Q: What does GGA-PBEsol give for MgGaAlSe₄ in #82 (at 2 GPa)?
A: The direction-averaged hole mass mh (harmonic mean) is 1.068 m₀.

Q: What does GGA-PBEsol give for LaMg₃Si₂ in #191?
A: The mean atomic volume is 21 Å3/atom.

Q: What does GGA-PBEsol give for NbW3O8 in Cmmm (on the lattice of NbV3O8)?
A: The density of states within about 0.4 eV of the Fermi energy is 0.358 states/eV per atom.

Task: estimate the r2SCAN+rVV10 result for W₃ReS₈ in #187 (at 4.5 GPa).
Answer: density of states within about 0.4 eV of the Fermi energy 0.241 states/eV per atom